Calculated properties

According to PBEsol ΔSCF on r2SCAN+rVV10 geometries, a Cl atom (bonded to 3 Ru of the surface) of reacted BCl3 (split into BCl2 (on O and Ru) and Cl (on Ru)) on O(2×2)/Ru(0001) surface with hcp-site O at 1/4 ML coverage (coverage 0.99 per nm²) (remark: its lab check passed, but had no case like this; other products may be lower) has a Cl 2p3/2 BE (vs. EF, one-point calibration to experiment) of 198.90 eV.
At the B2GP-PLYP-D3(BJ)//ωB97X-D3(BJ) level, F⁺ fragment ion production via e⁻ + ReO₂F₂ → ReO₂F + F⁺ + 2e⁻ in the gas phase (remark: not checked against measurements) shows a thermodynamic energy threshold E_thr at 0 K of 21.53 eV.
According to rev-vdW-DF2, an adlayer of MoCp on Mo(110) (1.12 nm² cell) has a Φ(θ = 4.5 nm⁻²) of 3.29 eV and a mean Bader partial charge summed over each adsorbate, at 4.5 adsorbates per square nanometer of -0.20 e.
At the r2SCAN+rVV10 level, Co5 on θ-TaN(0001) terminated by a full NH layer in place of the next N (lowest form found, unreacted with the surface) (remark: this method missed its lab check; rests on an intact structure that is metastable against reacting with the surface; the program warned about an electronic state; the slab's magnetism may be an artefact; an idealized termination) shows a cluster binding energy per atom vs. separated adatoms on the surface (positive = bound) of -0.09 eV, an energy to remove one atom from the cluster as an isolated adatom of -0.52 eV, a binding energy per atom relative to free atoms (positive = bound) of 2.87 eV and an energy to split into supported clusters of 3 and 2 atoms of -0.31 eV.
At the r2SCAN+rVV10//rev-vdW-DF2 level, HCOOH* + I* → HCOO* + HI* on Cu(111) (remark: not checked against measurements) shows a ΔrE for separately adsorbed species of 1.32 eV.
At the r2SCAN+rVV10 level, the etch step (*O)2TiF2 + HF(g) + H2O(g) → (*O)TiF3 + *OH + H2O(g) (HF breaking the Ti-O back bond, with H2O as the proton's relay; once the site has reacted with 1 HF; Ti in place of the reacting Si atom; the site also has a dative bond to *OH) on α-cristobalite SiO2(101) with 4.9 single silanols per nm² (1.63 nm² cell) shows a change in outward dipole moment per cell after the reaction step and removal of any gaseous product, relative to the surface before the step of 0.29 e Å.
According to binary-encounter-Bethe (BEB) theory on Hartree-Fock orbitals with an ωB97M-V threshold, gaseous Ge(O)H2 (name: dihydridooxogermanium) (remark: not checked against measurements) has a Maxwellian electron-impact ionization rate coefficient at Te = 2 eV of 1.9e-16 m³/s, a Maxwellian electron-impact ionization rate coefficient at Te = 3 eV of 1.5e-15 m³/s, a Maxwellian electron-impact ionization rate coefficient at Te = 5 eV of 9e-15 m³/s and a Maxwellian electron-impact ionization rate coefficient at Te = 10 eV of 4.4e-14 m³/s.
At the transition-state theory on r2SCAN+rVV10 level, the reaction [C6H17N2Si]* + HfCl4 → Cl* + [C6H17N2Si]HfCl3* at a full inhibitor layer of bis(dimethylamino)dimethylsilane (bound by SiMe2(NMe2)2 → SiC6H17N2* + ½ H2; 0.7 per nm²) on bare Co(0001) (1.47 nm² cell, gas at 10 Pa) (remark: not checked against measurements; from a constrained structure, not a true saddle; other bonds change too; the product can fall back, so it assumes a further step that takes 1 s; with estimated vibrations) shows a log10 of the site-normalized net reaction rate in s⁻¹ at 150 °C, with competing channels neglected of -9.0, a log10 of the site-normalized net reaction rate in s⁻¹ at 250 °C, with competing channels neglected of -6.2 and a log10 of the site-normalized net reaction rate in s⁻¹ at 350 °C, with competing channels neglected of -5.0.